Compound	Symmetry	Case	Theory	Remark	Formation energy E_f [eV]
tetragonal Zn5PdMg2	No. 139	V_Pd[0] center, 32-atom supercell, referenced to the pure elements	r2SCAN+SOC	doubtful: it includes the strain energy of another functional's geometry	1.76